Computed values

r2SCAN gives Sn<sub>3</sub>Ru deposited on amorphous Al<sub>2</sub>O<sub>3</sub> (remark: a learned potential made the glass) a work function of the metal surface exposed by separating the interface of 4.355 eV and a work of separation W<sub>sep</sub> without relaxation of 0.358 J/m2.
r2SCAN predicts that GaLu deposited on amorphous ZrO<sub>2</sub> (remark: a learned potential made the glass) has a work function of the metal surface exposed by separating the interface of 3.272 eV and a work of separation W<sub>sep</sub> without relaxation of 3.695 J/m2.
r2SCAN predicts that largely disordered Ba<sub>3</sub>Al deposited on amorphous ZrO<sub>2</sub>, with 2 O/nm² at the interface (remark: a learned potential made the glass) has a work function of the metal surface exposed by separating the interface of 2.590 eV and a work of separation W<sub>sep</sub> without relaxation of 3.488 J/m2.
r2SCAN gives AlTc deposited on amorphous ZrO<sub>2</sub> (remark: a learned potential made the glass) a work function of the metal surface exposed by separating the interface of 4.167 eV and a work of separation W<sub>sep</sub> without relaxation of 2.584 J/m2.
r2SCAN predicts that Zr<sub>3</sub>Hf deposited on amorphous ZrO<sub>2</sub> (remark: a learned potential made the glass) has a work function of the metal surface exposed by separating the interface of 3.509 eV and a work of separation W<sub>sep</sub> without relaxation of 4.217 J/m2.
r2SCAN gives Mo<sub>3</sub>Mn deposited on amorphous Al<sub>2</sub>O<sub>3</sub> (remark: a learned potential made the glass) a work function of the metal surface exposed by separating the interface of 3.993 eV and a work of separation W<sub>sep</sub> without relaxation of 2.303 J/m2.
r2SCAN gives crystalline TiAlC<sub>2</sub> deposited on amorphous Al<sub>2</sub>O<sub>3</sub>, with 7 O/nm² at the interface (remark: a learned potential made the glass) a work function of the metal surface exposed by separating the interface of 5.497 eV.
r2SCAN predicts that Be<sub>3</sub>W deposited on amorphous HfO<sub>2</sub> (remark: a learned potential made the glass) has a work function of the metal surface exposed by separating the interface of 4.096 eV and a work of separation W<sub>sep</sub> without relaxation of 3.426 J/m2.
r2SCAN predicts that Tc<sub>3</sub>Zr deposited on amorphous Al<sub>2</sub>O<sub>3</sub> (remark: a learned potential made the glass) has a work function of the metal surface exposed by separating the interface of 3.860 eV and a work of separation W<sub>sep</sub> without relaxation of 2.585 J/m2.
r2SCAN predicts that crystalline TaAlN<sub>2</sub> deposited on amorphous Al<sub>2</sub>O<sub>3</sub>, with 7 O/nm² at the interface (remark: a learned potential made the glass) has a work function of the metal surface exposed by separating the interface of 5.725 eV.
r2SCAN predicts that crystalline Hf3AlN4 on amorphous Al2O3 with 2 O/nm² between them (remark: a learned potential made the glass) has a work function of the metal surface exposed by separating the interface of 4.564 eV and a work of separation W<sub>sep</sub> without relaxation of 4.028 J/m2.
r2SCAN predicts that largely disordered PtTl deposited on amorphous ZrO<sub>2</sub>, with 2 O/nm² at the interface (remark: a learned potential made the glass) has a work function of the metal surface exposed by separating the interface of 4.572 eV and a work of separation W<sub>sep</sub> without relaxation of 1.637 J/m2.